Calculated properties

According to HSE, the point defect Sn(Sb) in ordered InP0.75Sb0.25 (#1) (1 in 4) has a calculated E_gap (HOMO-LUMO) of 0.000 eV.
According to r2SCAN+rVV10, wolframite-type magnesium molybdate (remark: doubtful) has a hole conductivity effective mass (directional harmonic mean) of 2.809 m₀.
According to optPBE-vdW, a neutral Fe vacancy (next to 2 Fe, 2 Mn and 8 Ni) in Mn2Fe4PdNi5 (P2/m) (24-atom cell) has a density of electronic states g(E) within roughly 0.4 eV on either side of the Fermi level of 1.142 states/eV per atom, a spin polarization around the Fermi energy of -3.52 %, a total spin magnetic moment of the cell of 35.16 Bohr magnetons and a maximum local spin moment of 3.238 Bohr magnetons.
According to r²SCAN, the point defect Ta(Hf) in hafnium digermanide (#153) (1 in 9) has a unit-cell parameter a of 5.083 Å, a unit cell dimension c of 6.985 Å, an avg. dopant–NN distance (10 neighbors) of 2.831 Å and a volume change per atom of -1.129 %.
According to SOGGA, the (1 0 0) surface of BiAu2BaSb (#129) (9.9 Å film) has a density of electronic states g(E) within roughly 0.2 eV on either side of the Fermi level of 0.385 states/eV per atom.
According to HSE, ZnLa2O2 (#139) has a density of electronic states g(E) within roughly 0.4 eV on either side of the Fermi level of 0.397 states/eV per atom.
At the SevenNet-l3i5 (machine-learned potential) level, Sn2Sr6O (#164) shows a bulk modulus B of 23 GPa.
According to HSE, the point defect Al(Zn) (site 1 of 2) in Zn2Cd4STe5 (#1) (1 in 6) has a substitutional energy of 1.20 eV.
According to r2SCAN+rVV10, a free-standing 2D crystal of PbAt2 (#166) (1 layer) has an effective mass of electrons of 0.20 m₀.
According to r²SCAN, BaSrHf2O6 (Pm) has an E_form of -3.49 eV atom⁻¹.
At the r²SCAN level, Sn4Ir3RhBa2 (#115) shows a unit-cell parameter a of 4.630 Å and a unit cell dimension c of 10.88 Å.
At the r²SCAN level, the (1 1 0) surface of Al5Rh4Ru (#123) (8.4 Å film) shows a density of electronic states g(E) within roughly 0.2 eV on either side of the Fermi level of 0.475 states/eV per atom.
At the N12 level, the neutral point defect V(Nb) in WNbSi3C5 (#156) (40-atom cell, from the pure elements) (remark: doubtful: it includes the strain energy of another functional's geometry) shows a formation energy of 3.86 eV.
At the HSE level, the (0 1 0) surface of AgMo3 (#65) (6.5 Å film) shows a density of electronic states g(E) within roughly 0.2 eV on either side of the Fermi level of 0.682 states/eV per atom.
According to GGA-PBEsol, the (1 1 0) surface of Ni3Co2Fe3 (#99) (5.2 Å film) has a specific surface energy of 2.75 J/m².
According to r²SCAN, the neutral point defect In(P) in In4PAs2Sb (#111) (32-atom cell) has a calculated E_gap (HOMO-LUMO) of 0.000 eV.
According to HSE, TiW2HfSi4 (#6) has a density of electronic states g(E) within roughly 0.4 eV on either side of the Fermi level of 0.222 states/eV per atom.
At the GGA-PBEsol level, In4Al5Ga3P6As6 (P1) shows an effective mass of electrons of 0.13 m₀.
At the MACE-MPA-0 (machine-learned potential) level, the (1 1 0) surface of In4AgZr5 (#123) (8.8 Å film) shows a specific surface energy of 1.23 J/m².
According to DFT-LDA, Sn7SiC4Ge4 (#8) has a calculated bandgap energy of 0.00 eV.
According to TM, a neutral P vacancy (site 3 of 3) in Ga2Al2P3As (Pm) (32-atom cell) (remark: doubtful) has a total spin magnetic moment of the cell of 0.333 Bohr magnetons and a maximum local spin moment of 0.070 Bohr magnetons.
According to r²SCAN, the (10-10) surface of SnNiSc (#189) (12.3 Å film) has a nearest-neighbor distance averaged over all atoms of 2.636 Å, an extent of the slab's atomic coordinates along the surface normal of 10.81 Å and a minimum atomic pair distance r_min of 2.564 Å.
At the r2SCAN+rVV10 level, the (110) surface of Ti2FePtSb2 (I-42d) (8.5 Å film) shows an EA of 4.18 eV.
According to r²SCAN, the (101) surface of YHf4Co5 (P4/mmm) (9.2 Å film) has a magnetic moment per atom of 0.44 μ_B/atom.